Computed values

Crystal, Space group, Method, net spin moment [μB per atom]
BaCaPd2O5 (barium calcium palladium oxide), Cmc21, r²SCAN, 0.0
CuCl2 (copper chloride), I41/a, r²SCAN+U, 0.3
CoMnO3(OH), Pc, r²SCAN+rVV10, 0.0
MgIn2SnP4, I-42m, r²SCAN+rVV10, 0.0
AlVMoO4 (aluminum vanadium molybdenum oxide), Imma, r²SCAN+U, 0.0
CrN (chromium nitride), P63/mmc, r²SCAN, 0.0
YBiS3, C2/m, r²SCAN, 0.0
NiPdO3, Cmmm, r²SCAN, 0.0